According to DFT-r2SCAN, Al₄Ni₂LuLa (Amm2, #38) has a La 5d orbital occupancy per atom of 2.4, a centroid of the occupied La 5d PDOS (EF = 0) of -2.23 eV, a La 4f orbital occupancy per atom of 0.2, a centroid of the occupied La 4f PDOS (EF = 0) of -1.66 eV, a Lu 5d orbital occupancy per atom of 2.1 and a centroid of the occupied Lu 5d PDOS (EF = 0) of -2.31 eV.